With PBEsol, we obtain for Ba3Ga3N5 in C2/c a shear modulus of 31 GPa and a Young's modulus of 82 GPa.

Calculations on orthorhombic YBO3 in Pnma with r2SCAN+rVV10 yield a shear modulus of 55 GPa and a Young's modulus of 144 GPa.

With PBEsol, we obtain for orthorhombic IrErP in Pnma a shear modulus of 101 GPa and a Young's modulus of 255 GPa.

Calculations on monoclinic MgCaLiSiN3 in C2/m with r2SCAN+rVV10 yield a shear modulus of 73 GPa and a Young's modulus of 181 GPa.

Calculations on hexagonal Ta5Si3N in P63/mcm with r2SCAN yield a shear modulus of 134 GPa and a Young's modulus of 339 GPa.

With r2SCAN+U, we obtain for Ruddlesden-Popper Cr2Sr3O7 a shear modulus of 82 GPa and a Young's modulus of 207 GPa.

With r2SCAN, we obtain for orthorhombic PtCa3N in Pnma a shear modulus of 31 GPa and a Young's modulus of 81 GPa.

Calculations on Ti5Mn4Ag in P4/mmm (no spin) with r2SCAN yield a shear modulus of 52.2 GPa and a Young's modulus of 141 GPa.

Calculations on orthorhombic C4N4Te in P212121 with r2SCAN+rVV10 yield a shear modulus of 6 GPa and a Young's modulus of 16 GPa.

With r2SCAN+rVV10, we obtain for monoclinic Au2Ni4Si7 in C2/m a shear modulus of 75 GPa and a Young's modulus of 197 GPa.

With r2SCAN, we obtain for rhombohedral Rb2CaC2O6 in R-3m a shear modulus of 22 GPa and a Young's modulus of 56 GPa.

With r2SCAN+D4, we obtain for tetragonal Hf2SiAsTe2 in P-4m2 a shear modulus of 33 GPa and a Young's modulus of 80 GPa.

Calculations on tetragonal Ca3Cs4F10 in I4/mmm with r2SCAN yield a shear modulus of 22 GPa and a Young's modulus of 57 GPa.

With r2SCAN+U, we obtain for Cs2MgSiO4 in Cmc21 a shear modulus of 14 GPa and a Young's modulus of 37 GPa.

Calculations on Dy6Mn23 in Fm-3m with r2SCAN yield a shear modulus of 60 GPa and a Young's modulus of 139 GPa.

With r2SCAN, we obtain for monoclinic RhMg2Ge2 in C2/m a shear modulus of 32 GPa and a Young's modulus of 86 GPa.

Calculations on cubic Ir7Sc in Fm-3m with r2SCAN yield a shear modulus of 200 GPa and a Young's modulus of 498 GPa.

Calculations on monoclinic Zn6Sr5As8 in C2/m with r2SCAN yield a shear modulus of 38 GPa and a Young's modulus of 92 GPa.

Calculations on Ti2Ge3Si in Pmma with r2SCAN yield a shear modulus of 87 GPa and a Young's modulus of 211 GPa.

Calculations on orthorhombic AlCdAgTe3 in C2221 with r2SCAN+rVV10 yield a shear modulus of 16 GPa and a Young's modulus of 42 GPa.

With r2SCAN, we obtain for tetragonal CuMnLaP2 in I-4m2 a shear modulus of 41 GPa and a Young's modulus of 107 GPa.

With r2SCAN, we obtain for BaGa2O4 in P21/c a shear modulus of 35 GPa and a Young's modulus of 92 GPa.

Calculations on cubic In2Ca3Ge3O12 in Ia-3d with r2SCAN yield a shear modulus of 62 GPa and a Young's modulus of 161 GPa.

Calculations on triclinic Ga3In28AsO48 in P-1 with r2SCAN yield a shear modulus of 66 GPa and a Young's modulus of 175 GPa.

Calculations on monoclinic AgYSrS3 in C2/m with r2SCAN yield a shear modulus of 31 GPa and a Young's modulus of 81 GPa.

With r2SCAN+rVV10, we obtain for NaIn2PSe2 in I-4m2 a shear modulus of 9 GPa and a Young's modulus of 24 GPa.

With r2SCAN, we obtain for monoclinic Al24Ga7FeN32 in Cm a shear modulus of 125 GPa and a Young's modulus of 312 GPa.

With r2SCAN, we obtain for triclinic GaLu7Gd8O24 in P-1 a shear modulus of 72 GPa and a Young's modulus of 189 GPa.

Calculations on orthorhombic ZnSiN2 with r2SCAN yield a shear modulus of 127 GPa and a Young's modulus of 318 GPa.

With r2SCAN, we obtain for monoclinic Ga2RuCe in P21/m a shear modulus of 46 GPa and a Young's modulus of 122 GPa.

Calculations on orthorhombic Pd2SmSi in Pnma with r2SCAN yield a shear modulus of 46 GPa and a Young's modulus of 124 GPa.

Calculations on LiIn3As2S2 in P-4m2 with r2SCAN yield a shear modulus of 23 GPa and a Young's modulus of 59 GPa.